compound, space group, case, theory, remark, result
InTlFr2I3Br, Pm, -, DD-r²SCANH, -, theoretical band gap 3.80 eV
K4TeSe, P4/mmm, -, PET-OMAD-S (machine-learned potential), -, lowest optical phonon at the zone centre (negative if imaginary) 65.91 cm⁻¹
AlIn3N4, Pm-3m, -, HSE06, -, theoretical band gap 1.69 eV
In3Sc2LaN6, P3m1, -, r²SCAN+rVV10, -, theoretical smallest direct gap 1.315 eV
FeCaC, P4/nmm, -, BEEF-vdW, -, density of states within about 0.4 eV of the Fermi level 0.711 states/eV per atom
ScY2MgO, P4/mmm, -, HISS, doubtful: it relaxed to a cell whose proportions differ from the given one's by over 8%, density of states within about 0.2 eV of the Fermi level 0.634 states/eV per atom; shear modulus (Hill average) 51.82 GPa; Young's modulus (Hill average) 124.6 GPa; elastic constant C11 117.0 GPa; elastic constant C12 7.86 GPa; elastic constant C13 64.69 GPa
L21 SnFe2Ti, -, -, HSE06, without LO-TO splitting, highest zone-center phonon 294 cm-1
Mg2Hg2Se3Te, P-4m2, -0.8% biaxial strain in the (100) plane, r²SCANh, -, theoretical band gap 1.07 eV
AlCa2F8, C2/m, +1.5% shear strain between [100] and [010], MVS, -, density of states within about 0.4 eV of the Fermi level 1.072 states/eV per atom
Mo2BSi, P6_3/mmc, -, r²SCAN+SOC, -, volume 13.0 Å³/atom
cubic perovskite HgCsF3, -, -2.4% biaxial strain in the (111) plane, PBEsol, -, "energy relative to the unstrained cell 4.599 meV/atom; mean in-plane stress, positive in tension -1.413 GPa"
Al2GaP3, Immm, -, r2SCAN, without LO-TO splitting, highest zone-center phonon 300 cm-1